First-principles data

Compound; Space group; System; Functional; Remark; Energy of side-by-side H₂O dissociation products with the DFT functional chosen for the trial [eV]
barium hafnium oxide Ba₂HfO₄; I4/mmm, #139; (001) face; r2SCAN; on (001), O next to Ba, H to O; -1.20